We ran r2SCAN on the (11-22) surface of Ba3O2Br (space group P-3m1) and found that its work function Φ is 2.34 eV.